{"formula": "tetragonal CoNi4Ga5", "sg": "P4/mmm", "xc": "r2SCAN", "bulk modulus K [GPa]": 178}